HSE12s run on TaMo15Ga8C8 (#156) finished: N(E) within ~0.4 eV of EF = 0.457 states/eV per atom
MS-B86bl run on MgZnHfO4 (#8) finished: enthalpy of formation = -2.54 eV/atom
HSEsol+SOC run on HfTi2O (#65), (100) surface plane, t_film = 9.2 Å (remark: doubtful: it includes the strain energy of another functional's geometry) finished: surface energy = 2.20 J m⁻²
r²SCAN run on RuRh2Co2Al5 (Cm), (010) surface, 6.2 Å film finished: surface energy = 2.40 J m⁻²